DFT results

- barium strontium tantalum oxide (Ba$_4$SrTa$_4$O$_{15}$) (P$\bar{3}$m1, no. 164): r2SCAN hole mass (harmonic mean over directions) 1.511 m_e
- zinc blende aluminum phosphide, point defect $\mathrm{B_{Al}}$, 1 in 27: r2SCANh (remark: doubtful: the step to a band edge, which was taken from another method's bands, may not hold here) calculated widest gap near the Fermi level 2.390 eV, calculated gap between filled and empty levels 2.390 eV; vs lab value: undoped AlP (F-43m): band gap = 2.5 eV (300 K)
- Ag$_2$CdSiTe$_4$ (I$\bar{4}$2m, no. 121), (100) face, 12.5 Å film: PBEsol calculated smallest direct gap 0.876 eV
- Sr$_2$AsCl (R$\bar{3}$m, no. 166): TASK calculated widest gap near the Fermi level 2.593 eV, calculated gap between filled and empty levels 2.593 eV
- PtAg$_5$ intermetallic (P$\bar{6}$2m, no. 189), (10$\bar{1}$0) face, 12.8 Å film: PBEsol work function 4.45 eV
- AgZn$_2$BO$_4$ (I$\bar{4}$2m, no. 121), (100) face, 7.1 Å film: HLE17 electron affinity 6.29 eV
- orthorhombic zinc silicon nitride, point defect $\mathrm{Ge_{N}}$ (site 2 of 2), 1 in 16: r2SCAN net spin moment of the cell 1 μB, largest spin moment on one atom 0.199 μB
- sodium tantalum nitride (NaTaN$_2$) (I$\bar{4}$2d, no. 122), (110) face, 3.8 Å film: HSE06 surface energy 1.91 J/m2